First-principles data

1. gaseous POBr2, name: dibromooxophosphorus: ωB97X-D3(BJ) harmonic wavenumber of normal mode 1 of 6 in order of increasing frequency 122 cm^-1, harmonic wavenumber of normal mode 2 of 6 in order of increasing frequency 235 cm^-1, harmonic wavenumber of normal mode 3 of 6 in order of increasing frequency 277 cm^-1, harmonic wavenumber of normal mode 4 of 6 in order of increasing frequency 394 cm^-1, harmonic wavenumber of normal mode 5 of 6 in order of increasing frequency 471 cm^-1, harmonic wavenumber of normal mode 6 of 6 in order of increasing frequency 1271 cm^-1